aqueous [MoO₂(C₆H₆O₇)(OH)]⁻ ion, distorted octahedral, singlet, ligand bound by 1 alcohol O and 2 carboxyl O, protonated at carboxyl O ×2; ligand, in any protonation state: citrate by ωB97M-V/SMD//B3LYP-D4 with no outer waters → Wiberg bond order from Mo to the ligand's alcohol O 0.69, smallest Mo–O_carboxyl WBI 0.12, Mo–O(ligand carboxyl) Wiberg bond order (max.) 0.28, Wiberg bond order, Mo–oxo (minimum) 1.67, WBI_max(Mo=O) 1.68, Wiberg bond index (WBI) between Mo and the hydroxo ligand 0.76